- FeCuCl3I (space group P1): r²SCAN (remark: not the ground state; doubtful) harmonic average of the effective mass of holes over crystal directions 1.410 m₀
- Ag2CuFr3As2 (space group C2/m): r²SCAN harmonic average of the effective mass of holes over crystal directions 0.932 m₀
- Ag4TeO4S (space group P213), at 5 GPa: r²SCAN harmonic average of the effective mass of holes over crystal directions 4.534 m₀
- HgCd2Mg3Te6 (space group Cm), -1.5% uniaxial strain along [100]: vdW-DF2 harmonic average of the effective mass of holes over crystal directions 0.235 m₀
- ordered ZnS0.5Se0.25Te0.25 (space group Pm): LDA harmonic average of the effective mass of holes over crystal directions 0.268 m₀
- GaB3N4 (space group Imm2), at 4 GPa: r²SCAN+D3(BJ) (remark: doubtful) harmonic average of the effective mass of holes over crystal directions 0.743 m₀
- SrMg2Bi2O8 (space group R-3): AM05 harmonic average of the effective mass of holes over crystal directions 2.642 m₀
- In3KP2Te2 (space group P-4m2): GGA-PBEsol (remark: doubtful: the gap is so narrow that the bands may be inverted) harmonic average of the effective mass of holes over crystal directions 0.872 m₀
- ZrNaPO5 (space group C2/c): BLYP (remark: doubtful) harmonic average of the effective mass of holes over crystal directions 0.879 m₀
- B3P2As (space group P3m1): GFN1-xTB (tight binding) harmonic average of the effective mass of holes over crystal directions 0.222 m₀
- PbSnAlLiO6 (space group R3): mBEEF (remark: doubtful) harmonic average of the effective mass of holes over crystal directions 2.490 m₀
- InMgAsSe (space group R3m): TASK harmonic average of the effective mass of holes over crystal directions 0.228 m₀
- AgKO2 (space group Pmmm), -2% biaxial strain in the (001) plane: AM05 harmonic average of the effective mass of holes over crystal directions 1.665 m₀, E_strain 4.947 meV atom⁻¹, ⟨σ∥⟩ (tension positive) -2.518 GPa
- ordered RuAs1.5P0.5 (space group Pm): GGA-PBEsol harmonic average of the effective mass of holes over crystal directions 0.264 m₀, VRH shear modulus G 121.2 GPa, E_Hill 296.2 GPa, νH 0.222, longitudinal sound speed in the polycrystalline material 6.543 km s⁻¹
- Zn5MgSe2Te4 (space group P3m1), +2.4% biaxial strain in the (0001) plane, other dimensions held: r²SCAN harmonic average of the effective mass of holes over crystal directions 0.332 m₀, E_strain 10.62 meV atom⁻¹, ⟨σ∥⟩ (tension positive) 2.562 GPa
- KB2BiO6 (space group R-3): TASK (remark: doubtful) harmonic average of the effective mass of holes over crystal directions 3.778 m₀
- C5H10N2Te2 (space group C2/c), at 4 GPa: LDA harmonic average of the effective mass of holes over crystal directions 0.779 m₀
- C7BrF4N (space group Pna21): r²SCAN+D3(BJ)+SOC harmonic average of the effective mass of holes over crystal directions 3.444 m₀
- Pb3Cd2O8 (space group C2/m), on the lattice of Cd2Sn3O8: r²SCAN (remark: doubtful) harmonic average of the effective mass of holes over crystal directions 1.901 m₀
- C6Al2Cl10N2S4 (space group P-1): HSE06+D3(BJ) (remark: doubtful) harmonic average of the effective mass of holes over crystal directions 3.317 m₀
- CrCs2F5 (space group P4/mmm): r²SCAN (remark: doubtful) harmonic average of the effective mass of holes over crystal directions 7.684 m₀
- ordered WSe1.5Te0.5 (space group P-6m2): SCAN+rVV10 harmonic average of the effective mass of holes over crystal directions 0.625 m₀
- Zr3Si5C8 (space group P3m1): AK13 harmonic average of the effective mass of holes over crystal directions 0.295 m₀
- ordered Mg0.25Cd0.75S0.5Se0.5 (space group R3m): SCAN+rVV10 harmonic average of the effective mass of holes over crystal directions 0.361 m₀